DFT-PBEsol gives Zn<sub>4</sub>Hg<sub>2</sub>CdBeSe<sub>4</sub>Te<sub>4</sub> (No. 42) an energy of mixing from CdHgZn2Se2Te2 and BeHgZn2Se2Te2 in the Pmm2 structure of 3.611 meV/atom.